Simulation summary

At the GLLB-SC level, BiSb₂ScSe₂Te₄ (Pm) shows a calculated E_g^dir of 1.256 eV. According to RS-DDH, BaBi₂O₄ (C2/m) (under biaxial strain of -1.2% in the (100) plane) has a calculated E_g^dir of 4.269 eV. At the SCAN level, GaN₂Y (I4̄2d) shows a calculated E_g^dir of 3.025 eV. According to evGW0@r2SCAN, Na2HOCl (P4mm) has a calculated E_g^dir of 7.784 eV. According to HISS+SOC, TlAlPAs (Cm) (on the lattice of InAlPAs) has a calculated E_g^dir of 1.348 eV. According to HSE06, Al₂InO₆Y (R3̄) has a calculated E_g^dir of 5.680 eV. According to r2SCANh, CdLiSb (P6₃mc) has a calculated E_g^dir of 0.926 eV. At the HSE06 level, Cd₂HgMgSe₄ (I4̄2m) ((001) in-plane biaxial strain of +2.4%, no out-of-plane cell relaxation) shows a calculated E_g^dir of 1.379 eV, a strain energy of 10.23 meV per atom and an average of the two in-plane principal stresses (tension taken as positive) of 2.286 GPa.